Simulation summary

- wurtzite AlN (P63mc), Re on Al's site, charge -1, spin 5/2, about C3v symmetry, nucleus: N with 3 Al at 1.85 Å and 1 Re at 2.09 Å, 2.09 Å from the atom with the most spin: r2SCAN on HSE06 geometries CQ(¹⁴N) 0.93 MHz, Voronoi spin population of the atom 0.203 electrons
- bare Cu2O(111), C atom (bonded to H, N and C; one of 2 alike) of intact adsorbed pyridine, coverage 0.81 per nm²: PBEsol ΔSCF on r2SCAN+rVV10 geometries (remark: not checked against measurements; another termination may be more stable; the surface is metastable, as it has a lower form; includes a rearrangement of the slab; less sure, as electrons probably drifted into a level that the hole pulls down) C 1s core-level shift relative to the C bonded to H, N and C in gas-phase pyridine -0.17 eV